Computed values

Task: estimate the r2SCAN result for La6Fe2In in Immm, orthorhombic.
Answer: magnetic moment 0.04 μB per atom

Q: What does r2SCAN give for UReB4 in Pbam, orthorhombic?
A: The magnetic moment is 0.00 μB per atom.

Task: estimate the r2SCAN result for Y3In2Ga2 in C2/m, monoclinic.
Answer: magnetic moment 0.07 μB per atom

Q: What does r2SCAN give for SrRh2Cu4 in I4/mmm, tetragonal?
A: The magnetic moment is 0.17 μB per atom.

Q: What does r2SCAN give for Hf3FeSn in P21/m, monoclinic?
A: The magnetic moment is 0.00 μB per atom.

Task: estimate the r2SCAN+rVV10 result for Rb3Y2TiTe6 in C2/m, monoclinic.
Answer: magnetic moment 0.08 μB per atom

Task: estimate the r2SCAN+U result for HgFeF6 in P-1.
Answer: magnetic moment 0.00 μB per atom

Task: estimate the r2SCAN+rVV10 result for Sc5Te4 in I4/m, tetragonal.
Answer: magnetic moment 0.47 μB per atom